Calculations on Ti₂W₃C₅ (space group Amm2) with HSE yield a density of states within about 0.2 eV of the Fermi level of 0.472 states/eV per atom.
With HSE, we obtain for Ni3In2Ge (space group P6/mmm) (-2.4% biaxial strain in the (11-20) plane) a density of states within about 0.2 eV of the Fermi level of 0.363 states/eV per atom, an energy relative to the unstrained cell of 8.556 meV/atom and a mean in-plane stress, positive in tension of -3.696 GPa.